rev-vdW-DF2 gives the reaction CH3OH* → CH3* + OH* on Ru(0001) precovered with 5.9 O per nm² (1.02 nm² cell) (remark: not checked against measurements) a reaction energy at infinite separation of the adsorbed species of 0.02 eV.

rev-vdW-DF2//r2SCAN+rVV10 gives the reaction AsH2* → AsH* + H* (decomposition of an adsorbed fragment; the group's H moves to a surface Ge atom that is two bonds from its site, and its As atom bonds to a surface Ge atom that is two bonds from its site) at the two atoms of one dimer (Ge-AsH2 and Ge-H) on (001)-(2×1) surface of Si with a Ge surface layer one atom thick, clean away from the reaction site (A = 2.36 nm² per surface cell) (remark: not checked against measurements; a bare dimer is flat rather than buckled in some state; a state with two lone dangling bonds may have a lower, spin-polarized form) a ΔE$_{rxn}$ of 0.30 eV.

RPBE//r2SCAN+rVV10 gives the reaction SiH2CH3* → SiH2* + CH3* (decomposition of an adsorbed fragment; the group's CH3 moves to a surface Si atom that is two bonds from its site, and its Si atom bonds to a surface Si atom that is bonded to its site) at two neighbouring rebonded atoms at a step's foot (Si-SiH2CH3 and Si-H) on (001)-oriented silicon with an otherwise bare 2×1 surface and rebonded SB step edges (A = 4.73 nm² per surface cell) (remark: not checked against measurements; a bare dimer is flat rather than buckled in some state; its electronic state is in doubt; the steps were kept buckled, though a level form with spins is lower in some methods) a ΔE$_{rxn}$ of -0.54 eV and a reaction energy for forming the product at the most favourable site found of -0.04 eV.

rev-vdW-DF2 gives CHCHCHC(a) → CCHCHC(a) + H(a) on RuAl(110)-Al/Ru (remark: not checked against measurements) a reaction energy at infinite separation of the adsorbed species of -0.41 eV.

optB88-vdW//rev-vdW-DF2 predicts that the reaction MoO2I* → MoOI* + O* on Mo(111) (remark: this method puts whole depositions too far uphill; a pose with a barely broken bond is lower) has a reaction energy at infinite separation of the adsorbed species of 0.15 eV.

r2SCAN+rVV10 gives the etch step (*NH)2(*O)SiF + HF(g) + NH3(g) → (*NH)(*O)SiF2···*NH2 + NH3(g) (HF adding across the Si-N back bond, with NH3 as the proton's relay; NH in place of two of the site's O neighbours) on α-cristobalite SiO2(101) with 4.9 single silanols per nm² (1.63 nm² cell) (remark: not checked against measurements) a ΔE (separated reactants → separated products) of -0.61 eV, a ΔE$_{rxn}$ (separated reactants → adsorbed products, before desorption) of -1.10 eV and a desorption energy of the gaseous reaction product of 0.48 eV.

optB88-vdW//rev-vdW-DF2 gives the reaction Ir(CH2CHCHCH2)(Cp)* → Ir(cyclo[CCHCHCHCH])(CH2CHCHCH2)* + H* on Ir(100) (remark: this method puts whole depositions too far uphill; an adsorbate's ring lies on the surface, and has nearly left its metal) a reaction energy at infinite separation of the adsorbed species of -4.12 eV.

r2SCAN+rVV10//rev-vdW-DF2 gives the AlBrI* → AlBr* + I* step on Al-terminated D0₂₃-ZrAl$_{3}$(110) (remark: this method puts whole depositions too far uphill) a reaction energy at infinite separation of the adsorbed species of -0.02 eV.

rev-vdW-DF2 predicts that SiBr$_{2}$I* dissociation to SiBrI* and Br* on C54-phase TiSi$_{2}$(131) with mixed Si/Ti termination (indexed with a < b < c) (remark: not checked against measurements; a bond is so stretched that an adsorbate may be little more than its pieces) has a reaction energy at infinite separation of the adsorbed species of -1.19 eV.

ωB97M-V//r2SCAN+rVV10 predicts that the ligand transfer Cl* + H(Me2amd) → Me2amd* + HCl (Me2amd = N,N'-dimethylacetamidinate), which hands Me2amd to a top Hf atom (originally bonded to 4 O and 3 Cl) on chlorinated monoclinic HfO2(-111), with 9.2 Cl per nm² (1.31 nm² cell) (remark: not checked against measurements; a far lower form of the product probably exists; a surface atom is also pulled from its site; includes the strain of a crowded layer) has a ΔE$_{rxn}$ (separated reactants → adsorbed products, before desorption) of 1.70 eV.

optB88-vdW//rev-vdW-DF2 predicts that the reaction Rh(EtCp)(chd)* + O* → Rh(cyclo[C(CHCH3)CHCHCHCH])(chd)* + OH* on Rh(100) (chd: 1,3-cyclohexadiene) (remark: this method puts whole depositions too far uphill; a bond is so stretched that an adsorbate may be little more than its pieces; an adsorbate's ring lies on the surface, and has nearly left its metal) has a reaction energy at infinite separation of the adsorbed species of -3.10 eV.

RPBE//rev-vdW-DF2 gives CH$_{3}$CHCH(ads) → CH$_{2}$CHCH(ads) + H(ads) on Al/Cu-terminated η2-CuAl(001) in the b < c < a axis setting (remark: not checked against measurements) a reaction energy at infinite separation of the adsorbed species of 0.11 eV.